Relaxed structures from a DFT study of these cases:
- an O vacancy with added 2 H near the interface of Al2O3 on In0.5Ga0.5As(110)
- an O vacancy near the interface of Al2O3 on In0.5Ga0.5As(110)

They can include metastable forms and reference structures, such as a clean host or a free molecule. Learned potentials proposed many of the starting structures, and made any amorphous part.

A periodic cell (Al60As54Ga30H6In24O89, charge +2), relaxed in r2SCAN:
263
Lattice="11.849 0 0 0 12.4576 0 0.4713 -0.3127 30.4117" pbc="T T T"
As 1.592 4.082 0.18
As 1.565 8.195 0.222
As 7.364 8.245 0.194
As 7.79 4.098 0.427
As 1.555 12.384 0.354
Ga 3.036 6.153 0.521
Ga 9.064 1.887 0.67
Ga 8.881 6.414 0.671
Ga 8.936 10.021 0.755
As 7.711 12.266 0.81
Ga 2.66 2.042 0.941
Ga 2.668 10.259 0.873
H 8.495 12.282 2.105
In 0.179 4.109 2.403
In 6.071 4.136 2.511
In 0.226 8.191 2.482
In 6.038 8.187 2.484
As 4.398 6.147 2.606
As 10.389 6.172 2.598
As 4.371 10.226 2.637
In 0.128 12.332 2.561
As 10.448 2.008 2.675
As 4.405 2.089 2.656
As 10.408 10.22 2.701
In 5.806 12.374 2.72
As 1.659 4.108 4.619
As 7.585 8.226 4.633
Ga 3.025 2.042 4.741
Ga 8.951 2.006 4.691
As 7.61 4.091 4.651
Ga 3.092 6.145 4.696
Ga 8.983 6.171 4.676
As 1.701 8.206 4.663
Ga 3.036 10.292 4.728
Ga 8.946 10.297 4.714
As 1.695 12.384 4.683
As 7.557 12.385 4.709
In 11.924 -0.054 6.744
In 11.917 4.094 6.706
In 6.014 8.232 6.744
In 11.916 8.243 6.715
In 6 -0.049 6.823
As 4.4 2.029 6.809
As 10.318 2.014 6.771
In 6.02 4.094 6.758
As 4.413 6.159 6.781
As 10.32 6.167 6.768
As 4.419 10.316 6.771
As 10.32 10.327 6.779
As 1.659 -0.043 8.845
As 1.64 4.111 8.827
Ga 3.018 6.181 8.818
As 1.647 8.259 8.821
As 7.61 8.254 8.845
Ga 3.019 10.331 8.801
As 7.601 -0.038 8.904
Ga 3.013 2.046 8.866
Ga 8.967 2.034 8.862
As 7.602 4.103 8.869
Ga 8.966 6.18 8.852
Ga 8.96 10.341 8.853
As 4.444 10.336 10.823
In 11.901 -0.032 10.917
As 4.391 2.054 10.95
In 11.913 4.111 10.925
As 4.412 6.182 10.871
In 6.016 8.249 10.926
In 11.898 8.281 10.904
In 5.987 -0.01 10.976
As 10.299 2.048 10.975
In 6.018 4.111 10.966
As 10.306 6.189 10.962
As 10.283 10.353 10.957
Ga 3.047 6.202 12.897
Ga 3.115 10.339 12.856
As 1.744 -0.059 12.959
Ga 3.069 2.054 13.035
As 1.697 4.126 13.001
Ga 8.915 6.206 13.023
As 1.702 8.292 12.96
Ga 8.847 10.389 12.987
As 7.514 0.024 13.125
Ga 8.921 2.057 13.053
As 7.532 4.136 13.139
As 7.534 8.269 13.088
In 11.845 -0.103 14.865
In 11.855 8.387 14.949
As 4.553 10.473 14.884
In 11.929 4.14 15.043
As 4.29 6.229 15.031
As 10.192 10.358 15.042
As 10.424 2.034 15.062
As 10.354 6.237 15.068
As 4.354 2.035 15.214
In 5.944 8.26 15.204
In 5.907 4.147 15.271
In 6.237 0.071 15.46
Ga 2.918 10.389 16.63
Ga 2.544 6.466 16.725
Ga 2.69 2.228 17.035
As 7.916 3.886 17.029
As 1.54 0.003 17.112
Ga 8.959 6.103 17.085
As 1.363 8.58 17.185
As 1.348 4.348 17.343
Ga 9.111 10.332 17.265
Ga 9.62 1.732 17.394
As 7.574 8.185 17.353
As 7.831 0.034 17.62
H 4.005 10.82 17.813
O 3.537 6.648 18.331
O 10.54 3.003 18.55
H 7.386 3.914 18.468
Al 3.657 -0.171 18.726
O 3.599 1.629 18.704
O 10.002 5.829 18.907
O 10.541 0.593 19.012
O 5.128 4.164 19.083
Al 11.274 4.567 19.119
H 0.304 8.389 19.058
Al 12.137 -0.035 19.184
Al 10.177 9.413 19.342
O 5.324 12.133 19.313
Al 3.917 5.336 19.4
O 5.035 9.108 19.441
Al 3.834 7.88 19.546
Al 6.819 8.716 19.648
Al 4.189 2.758 19.925
O 11.606 8.338 19.945
Al 10.878 2.035 20.079
O 8.935 8.133 20.145
O 0.813 1.387 20.241
O 2.923 4.098 20.186
O 7.023 10.389 20.217
O 0.413 10.973 20.196
O 3.236 11.166 20.154
Al 6.412 4.101 20.322
Al 9.039 6.305 20.288
Al 5.074 10.67 20.335
Al 6.343 0.651 20.358
O 6.038 2.362 20.384
O 0.846 5.682 20.417
O 2.35 8.38 20.375
O 7.434 5.582 20.493
O 4.589 6.589 20.486
Al 1.918 10.132 20.578
O 10.924 3.789 20.761
O 9.874 10.444 20.782
Al 0.963 7.338 20.923
O 7.963 0.433 21.072
H 8.895 8.456 21.063
Al 8.312 11.156 21.126
O 6.745 8.034 21.39
O 3.621 2.026 21.499
Al 1.808 4.59 21.461
Al 1.895 1.721 21.596
Al 5.989 6.397 21.573
O 10.322 1.351 21.697
O 5.378 0.232 21.826
O 5.577 4.577 21.835
O 9.891 6.156 21.877
Al 11.323 10.29 21.858
O 5.011 10.136 22.075
O 1.246 9.859 22.181
Al 10.239 4.381 22.252
Al 8.541 1.545 22.358
O 1.239 3.168 22.387
O 8.796 3.396 22.612
Al 6.53 9.335 22.62
O 2.74 5.386 22.731
O 0.678 7.121 22.693
O 7.852 10.536 22.694
O 1.383 0.506 22.811
Al 5.006 1.858 22.76
Al 11.388 0.603 22.89
O 10.581 9 22.962
Al 10.766 7.273 23.051
Al 4.754 11.592 23.099
O 6.799 2.056 23.192
O 5.266 6.61 23.151
O 11.047 11.4 23.238
Al 4.518 4.98 23.35
O 11.289 4.54 23.646
Al 1.992 9.58 23.727
O 8.955 0.537 23.826
O 4.127 0.69 23.941
O 4.469 3.291 23.92
Al 2.094 6.562 23.934
O 2.969 8.139 23.877
Al 7.59 3.433 24.009
O 3.194 10.874 24.081
O 11.312 1.725 24.233
Al 0.639 3.094 24.167
O 6.181 8.718 24.218
O 6.145 11.637 24.168
Al 2.365 0.532 24.326
Al 7.913 11.54 24.288
Al 4.616 7.626 24.422
Al 10.729 10.103 24.529
O 6.734 4.721 24.703
O 10.233 6.848 24.651
O 2.153 2.229 24.811
O 3.726 5.955 24.917
O 0.698 9.691 24.881
O 8.892 10.248 25.005
Al 9.775 1.521 25.079
Al 11.332 5.383 25.249
O 8.782 2.97 25.295
Al 3.768 2.734 25.447
O 1.004 6.412 25.384
Al 5.739 0.196 25.556
O 12.194 3.857 25.764
O 2.094 -0.171 25.944
Al 6.598 8.487 25.936
Al 3.245 10.951 25.911
O 7.498 0.128 25.956
O 7.583 6.985 26.061
Al 9.336 7.048 26.185
O 4.864 8.146 26.155
O 4.956 1.64 26.287
Al 6.852 5.321 26.336
O 10.799 10.288 26.343
O 4.858 11.297 26.366
O 3.071 3.915 26.661
Al 3.841 5.556 26.667
O 10.261 5.635 26.721
O 10.106 1.445 26.774
O 2.509 9.642 26.8
Al 0.641 9.891 26.758
Al 9.033 10.07 26.819
O 7.144 9.79 26.987
Al 8.966 3.029 27.113
Al 1.383 3.639 27.185
O 5.414 5.466 27.195
Al 1.222 6.791 27.158
O 9.474 8.356 27.344
O 2.935 6.907 27.438
O 7.761 4.304 27.478
Al 3.748 8.51 27.527
O 12.16 8.235 27.585
Al 1.754 0.314 27.723
Al 7.871 0.255 27.696
O 0.947 1.961 27.73
Al 5.742 10.633 27.803
O 0.778 5.217 27.912
O 0.522 11.447 27.912
O 9.106 11.464 27.976
Al 4.907 1.2 28.129
O 7.988 1.934 28.147
Al 11.091 1.845 28.192
O 6.215 -0.167 28.307
O 3.36 0.5 28.255
O 10.389 3.48 28.263
Al 10.886 5.17 28.332
O 4.705 9.498 28.557
Al 10.701 8.222 28.676
Al 6.957 3.297 28.826
Al 10.761 11.471 28.799
O 5.411 2.597 28.96
O 10.533 6.551 29.348
O 10.705 0.71 29.455
O 10.614 9.806 29.506
H 4.573 5.849 29.783

A periodic cell (Al60As54Ga30H6In24O89, charge +2), relaxed in r2SCAN:
263
Lattice="11.849 0 0 0 12.4576 0 0.4713 -0.3127 30.4117" pbc="T T T"
As 1.601 4.08 0.174
As 1.571 8.192 0.211
As 7.359 8.225 0.188
As 1.563 12.385 0.345
As 7.792 4.081 0.421
Ga 3.041 6.153 0.512
Ga 9.061 1.861 0.655
Ga 8.879 6.398 0.669
Ga 8.929 10 0.748
Ga 2.682 10.257 0.841
As 7.71 12.247 0.81
Ga 2.67 2.042 0.927
H 8.496 12.266 2.105
In 0.183 4.109 2.387
In 6.073 4.14 2.491
In 0.228 8.192 2.463
In 6.037 8.188 2.473
In 0.132 12.328 2.542
As 4.413 2.093 2.642
As 4.402 6.149 2.595
As 10.394 6.172 2.589
As 4.376 10.229 2.616
As 10.454 2.006 2.65
As 10.41 10.219 2.685
In 5.806 12.377 2.705
As 1.666 4.122 4.6
As 7.619 4.107 4.623
As 1.707 8.221 4.641
As 7.592 8.241 4.614
Ga 8.956 2.02 4.655
Ga 3.03 2.056 4.719
Ga 3.095 6.16 4.677
Ga 8.99 6.186 4.657
Ga 3.042 10.306 4.701
Ga 8.95 10.313 4.692
As 1.703 12.397 4.659
As 7.563 12.401 4.689
In 11.931 -0.031 6.712
As 10.33 2.04 6.725
In 6.023 4.121 6.715
In 11.925 4.121 6.681
As 10.331 6.195 6.745
In 6.021 8.257 6.719
In 11.921 8.271 6.685
As 4.429 10.341 6.743
In 6.006 -0.024 6.796
As 4.408 2.054 6.784
As 4.42 6.187 6.759
As 10.327 10.354 6.753
As 1.67 -0.006 8.809
Ga 3.022 2.082 8.835
Ga 8.977 2.074 8.798
As 7.615 4.143 8.812
As 1.655 4.151 8.798
Ga 3.023 6.226 8.789
Ga 8.977 6.22 8.822
As 1.655 8.302 8.787
As 7.62 8.294 8.818
Ga 3.03 10.37 8.768
Ga 8.969 10.38 8.822
As 7.613 0.002 8.871
As 4.417 6.244 10.841
As 4.451 10.391 10.794
In 5.999 0.036 10.937
In 11.913 0.011 10.873
As 4.402 2.1 10.919
As 10.32 2.099 10.89
In 6.011 4.17 10.879
In 11.935 4.164 10.895
As 10.329 6.24 10.928
In 6.025 8.303 10.892
In 11.914 8.335 10.869
As 10.294 10.4 10.925
Ga 3.129 10.412 12.831
As 1.732 0.006 12.934
Ga 8.918 2.137 12.926
Ga 3.072 6.288 12.881
As 1.721 8.365 12.919
Ga 3.078 2.098 13.002
As 1.74 4.194 12.964
As 7.546 4.22 13.025
Ga 8.941 6.284 12.984
Ga 8.87 10.434 12.96
As 7.544 0.082 13.073
As 7.542 8.325 13.052
In 11.79 -0.026 14.815
As 10.418 2.161 14.896
In 11.922 8.474 14.936
As 4.575 10.517 14.866
In 11.967 4.233 14.989
As 4.272 6.323 15.042
As 10.398 6.327 15.028
As 10.203 10.405 15.021
In 5.862 4.229 15.068
As 4.396 2.084 15.176
In 5.999 8.321 15.204
In 6.275 0.106 15.404
Ga 2.908 10.4 16.591
Ga 2.516 6.528 16.773
As 1.598 0.1 16.946
As 7.798 4.143 16.908
Ga 9.271 2.146 17.038
Ga 2.749 2.275 17.01
Ga 9.016 6.271 17.054
As 1.325 8.634 17.234
As 1.316 4.351 17.34
As 7.63 8.303 17.342
Ga 9.272 10.31 17.33
As 7.891 0.131 17.582
H 4.025 10.883 17.761
H 7.192 4.079 18.285
O 3.539 6.64 18.358
O 10.424 2.804 18.521
H 9.943 0.204 18.552
Al 3.739 -0.192 18.743
O 3.623 1.602 18.7
O 9.939 5.742 18.88
Al 0.515 -0.007 19.042
Al 11.135 4.421 19.004
O 5.114 4.151 19.134
O 10.645 0.348 19.215
Al 10.866 9.779 19.346
Al 3.885 5.319 19.435
O 5.39 12.099 19.353
O 5.108 9.041 19.459
Al 3.856 7.86 19.596
Al 6.959 8.663 19.727
O 0.549 10.805 19.665
Al 4.175 2.736 19.946
Al 10.869 1.958 20.115
O 8.785 8.041 20.069
O 3.257 11.136 20.135
O 0.83 1.338 20.209
O 2.891 4.064 20.193
O 7.078 10.362 20.244
Al 9.019 6.281 20.294
Al 5.132 10.601 20.33
Al 6.352 0.638 20.427
O 6.046 2.348 20.402
Al 6.371 4.087 20.406
O 2.359 8.365 20.409
O 7.413 5.534 20.516
O 0.871 5.74 20.494
O 4.56 6.548 20.537
Al 1.913 10.091 20.53
O 11.477 8.566 20.618
O 10.918 3.723 20.691
O 9.976 10.518 20.808
H 9.116 8.505 20.85
Al 0.909 7.394 20.984
O 7.987 0.402 21.086
Al 8.37 11.115 21.158
O 3.611 2.001 21.517
Al 1.79 4.6 21.476
O 6.703 8.008 21.465
Al 1.883 1.697 21.61
Al 5.959 6.385 21.632
O 10.347 1.299 21.724
O 5.382 0.249 21.872
O 5.543 4.556 21.897
O 9.895 6.078 21.866
Al 11.203 9.926 22.005
O 5.034 10.136 22.082
Al 10.264 4.32 22.22
O 1.217 10.001 22.158
Al 8.548 1.51 22.385
O 1.213 3.14 22.367
O 8.817 3.349 22.606
Al 6.539 9.319 22.668
O 7.878 10.512 22.73
O 1.372 0.46 22.803
Al 5.003 1.855 22.801
O 2.711 5.349 22.785
O 0.665 7.134 22.789
Al 11.371 0.463 22.916
Al 10.732 7.159 23.094
Al 4.755 11.579 23.107
O 6.808 2.043 23.212
O 5.234 6.586 23.208
O 10.455 8.871 23.214
O 10.999 11.269 23.276
Al 4.469 4.966 23.396
O 11.294 4.472 23.636
Al 1.951 9.597 23.708
O 8.956 0.507 23.85
O 2.932 8.148 23.9
O 4.135 0.671 23.98
O 4.459 3.272 23.959
Al 7.617 3.413 24.019
Al 2.052 6.555 23.965
O 3.169 10.879 24.085
O 11.325 1.635 24.236
Al 0.626 3.032 24.158
O 6.136 11.6 24.186
Al 2.361 0.476 24.33
O 6.148 8.71 24.263
Al 7.903 11.522 24.326
Al 4.575 7.621 24.458
Al 10.686 10.068 24.633
O 6.754 4.69 24.715
O 10.16 6.673 24.667
O 2.143 2.182 24.799
O 0.69 9.697 24.914
O 3.683 5.951 24.956
Al 9.793 1.49 25.093
O 8.861 10.252 25.091
O 8.813 2.95 25.303
Al 11.297 5.298 25.269
O 0.963 6.349 25.417
Al 3.745 2.689 25.467
Al 5.706 0.164 25.567
O 12.157 3.776 25.772
Al 3.226 10.909 25.924
O 2.094 -0.198 25.965
O 7.464 0.113 25.973
Al 6.569 8.449 25.975
O 7.547 6.944 26.094
Al 9.303 6.963 26.21
O 4.837 8.112 26.2
O 4.936 1.609 26.317
Al 6.828 5.277 26.348
O 10.778 10.214 26.435
O 4.84 11.256 26.383
O 3.041 3.873 26.668
Al 3.811 5.518 26.69
O 10.097 1.397 26.79
O 10.247 5.571 26.77
O 2.497 9.608 26.831
Al 0.64 9.845 26.794
Al 8.992 10.01 26.883
O 7.113 9.738 27.046
Al 8.961 2.993 27.128
Al 1.358 3.59 27.188
O 5.387 5.392 27.205
Al 1.198 6.733 27.177
O 9.447 8.282 27.363
O 7.749 4.264 27.486
O 2.909 6.864 27.473
O 12.152 8.183 27.609
Al 3.719 8.472 27.571
Al 7.845 0.222 27.708
Al 1.753 0.276 27.743
O 0.939 1.917 27.75
Al 5.709 10.602 27.834
O 0.764 5.157 27.931
O 0.52 11.412 27.928
O 9.073 11.429 28.004
Al 4.897 1.171 28.15
Al 11.084 1.796 28.204
O 7.976 1.9 28.159
O 6.195 -0.201 28.332
O 3.355 0.467 28.281
O 10.379 3.425 28.295
Al 10.879 5.114 28.37
O 4.668 9.476 28.601
Al 10.687 8.173 28.682
Al 6.945 3.266 28.834
Al 10.746 11.427 28.787
O 5.403 2.562 28.994
O 10.535 6.508 29.378
O 10.698 0.661 29.465
O 10.598 9.764 29.503
H 4.584 5.851 29.78

A periodic cell (Al60As54Ga30H6In24O89, charge +2), relaxed in HSE06:
263
Lattice="11.849 0 0 0 12.4576 0 0.4713 -0.3127 30.4117" pbc="T T T"
As 1.528 4.038 0.191
As 1.529 8.143 0.218
As 7.336 8.21 0.157
As 7.802 4.084 0.43
As 1.504 12.326 0.375
Ga 2.986 6.093 0.509
Ga 9.065 1.865 0.632
Ga 8.877 6.402 0.643
Ga 8.909 9.993 0.707
As 7.718 12.242 0.821
Ga 2.596 1.992 0.933
Ga 2.638 10.206 0.866
H 8.509 12.256 2.115
In 0.131 4.065 2.398
In 6.002 8.135 2.434
In 6.036 4.086 2.455
In 0.188 8.148 2.461
As 4.375 2.039 2.617
As 4.37 6.094 2.576
As 10.361 6.135 2.582
As 4.348 10.175 2.622
In 0.071 12.272 2.555
As 10.418 1.959 2.659
As 10.363 10.163 2.67
In 5.767 12.327 2.662
Ga 8.896 1.942 4.642
As 1.614 4.049 4.595
As 7.559 4.029 4.596
Ga 8.927 6.113 4.627
As 1.663 8.148 4.627
As 7.524 8.163 4.592
Ga 2.978 1.979 4.69
Ga 3.048 6.084 4.655
Ga 2.994 10.234 4.701
Ga 8.884 10.233 4.66
As 1.647 12.321 4.659
As 7.5 12.324 4.658
In 11.857 8.173 6.647
As 10.272 1.939 6.715
In 5.951 4.02 6.668
In 11.858 4.025 6.659
As 4.358 6.086 6.745
As 10.269 6.099 6.711
In 5.944 8.161 6.685
As 10.266 10.254 6.716
In 5.931 12.338 6.748
In 11.867 12.325 6.702
As 4.341 1.956 6.759
As 4.364 10.245 6.755
Ga 8.898 1.947 8.776
Ga 2.932 1.958 8.799
As 1.567 4.029 8.782
As 7.538 4.018 8.758
Ga 2.947 6.102 8.77
Ga 8.892 6.101 8.769
As 1.577 8.178 8.752
As 7.531 8.175 8.783
Ga 2.949 10.248 8.779
Ga 8.883 10.259 8.764
As 1.582 12.326 8.813
As 7.528 12.338 8.82
In 5.915 4.011 10.794
As 4.342 6.096 10.824
In 11.812 8.188 10.802
As 4.348 10.247 10.831
In 5.895 -0.108 10.857
As 10.231 1.945 10.887
As 4.304 1.956 10.876
In 11.828 4.023 10.863
As 10.233 6.097 10.869
In 5.931 8.171 10.851
As 10.212 10.263 10.857
In 11.829 12.326 10.882
Ga 2.965 6.132 12.85
As 1.603 8.194 12.845
Ga 8.834 1.935 12.93
Ga 2.953 1.963 12.944
As 1.61 4.048 12.936
As 7.442 4.016 12.93
Ga 8.811 6.083 12.893
Ga 3.007 10.241 12.879
Ga 8.777 10.291 12.867
As 1.636 12.314 12.948
As 7.405 -0.1 13.008
As 7.464 8.163 12.997
In 11.772 8.158 14.81
As 10.262 10.271 14.835
As 10.38 1.935 14.926
In 5.747 4.113 14.928
As 10.223 6.081 14.93
In 11.879 4.059 14.996
As 4.117 6.154 15.032
As 4.324 10.2 15
In 11.92 12.287 15.02
As 4.248 2.001 15.106
In 5.889 8.117 15.108
In 5.867 -0.101 15.162
As 7.619 4.084 16.781
Ga 2.362 6.327 16.841
Ga 2.701 9.821 16.805
Ga 8.926 10.117 16.837
As 7.853 -0.068 17.029
Ga 9.105 2.137 16.966
Ga 8.925 6.176 17.014
Ga 2.748 2.091 17.079
As 1.84 12.203 17.116
As 0.89 8.228 17.169
As 7.48 8.164 17.275
As 1.186 4.117 17.369
H 6.89 3.942 18.078
H 3.55 9.383 18.129
H 10.13 9.956 18.135
H 7.074 -0.13 18.309
O 3.526 6.654 18.301
O 9.893 2.857 18.555
O 3.76 1.81 18.711
O 9.874 5.774 18.804
Al 10.912 4.341 18.902
O 11.011 0.623 19.239
O 5.243 4.316 19.187
Al 0.601 12.244 19.178
Al 3.448 0.138 19.335
Al 3.895 8.025 19.406
O 5.258 -0.196 19.524
Al 3.986 5.464 19.47
O 5.321 9.054 19.499
Al 10.44 9.329 19.669
O 0.478 10.584 19.727
O 8.959 8.221 19.844
Al 7.149 8.768 19.769
Al 4.304 2.918 19.968
Al 10.459 1.978 20.055
O 1.863 0.676 20.194
O 3.007 4.189 20.192
O 7.172 10.511 20.186
O 3.343 10.956 20.165
Al 9.074 6.496 20.254
Al 5.186 10.613 20.309
O 6.172 2.469 20.392
O 2.367 8.318 20.36
Al 6.487 4.222 20.457
O 7.482 5.691 20.495
O 4.641 6.74 20.468
Al 1.915 10.02 20.535
Al 6.3 0.75 20.59
O 10.848 3.694 20.597
O 0.899 5.716 20.591
O 11.433 8.432 20.855
O 9.993 10.571 20.884
Al 0.987 7.358 21.047
O 8.001 0.517 21.076
Al 8.409 11.214 21.203
Al 1.872 4.593 21.484
O 6.9 8.107 21.496
O 3.784 2.159 21.568
Al 6.002 6.544 21.595
O 10.332 1.352 21.744
Al 2.107 1.626 21.658
O 9.953 6.155 21.808
O 5.626 4.695 21.914
O 5.421 0.367 22.031
Al 11.276 10.009 22.049
Al 10.321 4.408 22.146
O 5.152 10.232 22.096
O 1.266 3.069 22.246
O 1.277 10.008 22.193
Al 8.551 1.599 22.436
O 8.865 3.448 22.596
Al 6.629 9.396 22.703
O 2.756 5.331 22.837
O 0.744 7.168 22.848
O 7.9 10.65 22.77
O 1.429 0.511 22.886
Al 11.419 0.552 22.915
Al 5.06 1.955 22.924
Al 10.79 7.281 23.015
O 6.87 2.161 23.241
O 5.234 6.72 23.16
Al 4.797 11.619 23.178
O 10.551 8.978 23.31
O 11.06 11.369 23.295
Al 4.553 5.064 23.416
O 11.396 4.51 23.545
Al 1.998 9.652 23.747
O 8.971 0.602 23.887
O 2.97 8.205 23.947
O 4.54 3.367 24.021
Al 7.687 3.544 24.019
Al 2.113 6.595 23.977
O 4.164 0.749 24.069
Al 0.676 3.093 24.098
O 3.239 10.921 24.125
O 11.361 1.719 24.223
O 6.212 8.774 24.285
O 6.155 11.651 24.27
Al 2.393 0.564 24.405
Al 7.925 11.623 24.383
Al 4.624 7.705 24.467
O 10.204 6.701 24.58
O 6.795 4.798 24.713
Al 10.75 10.183 24.671
O 2.188 2.282 24.799
O 3.774 6.023 24.963
O 0.762 9.838 24.966
Al 9.84 1.594 25.088
O 8.921 10.373 25.118
Al 11.355 5.366 25.193
O 8.867 3.055 25.301
O 1.024 6.394 25.423
Al 3.788 2.768 25.5
Al 5.712 0.224 25.634
O 12.188 3.841 25.717
O 2.157 -0.119 26.022
O 7.473 0.199 26.006
Al 6.618 8.51 25.997
Al 3.255 10.962 25.955
O 7.599 7.008 26.087
Al 9.361 7.023 26.132
O 4.885 8.188 26.211
O 4.945 1.673 26.374
Al 6.87 5.355 26.358
O 10.825 10.292 26.478
O 4.851 11.324 26.452
O 3.071 3.954 26.676
Al 3.86 5.589 26.699
O 10.305 5.642 26.708
O 10.125 1.476 26.782
Al 0.687 9.915 26.829
O 2.539 9.672 26.879
Al 9.033 10.077 26.892
Al 8.989 3.058 27.126
Al 1.373 3.654 27.139
O 7.154 9.801 27.065
O 5.432 5.461 27.218
Al 1.238 6.785 27.173
O 9.493 8.333 27.303
O 7.778 4.324 27.487
O 2.949 6.929 27.474
O 12.192 8.235 27.605
Al 3.767 8.53 27.582
Al 7.866 0.286 27.73
O 0.959 1.987 27.734
Al 1.788 0.35 27.789
O 0.797 5.205 27.916
Al 5.749 10.651 27.869
O 0.56 11.483 27.952
O 9.095 11.497 28.013
Al 4.918 1.232 28.198
Al 11.107 1.867 28.199
O 8.01 1.964 28.159
O 10.402 3.498 28.279
Al 10.906 5.182 28.315
O 6.223 -0.145 28.367
O 3.365 0.567 28.385
Al 10.708 8.214 28.642
O 4.72 9.509 28.627
Al 6.978 3.323 28.831
Al 10.771 11.478 28.776
O 5.444 2.623 29.016
O 10.535 6.552 29.338
O 10.708 0.724 29.453
O 10.591 9.799 29.474
H 4.518 5.787 29.761
